Computed values

formula  system  method  remark  transition-state energy referenced to the vapor-phase reactant [eV]  ΔEa,app (covered − clean), with gas-phase reference states [eV]
reaction Mo(CH2CHCH2)Cp(CO)2* → Mo(CH2CHCH2)(CO)2* + (Cp)* on Mo(321) precovered with 1.8 CH2CHCH2 per nm²  1.67 nm² cell  RPBE//rev-vdW-DF2  the layer rearranges into a higher form than its reference, and a lower one may exist; the search may have missed a lower arrangement of the layer  -0.56  1.36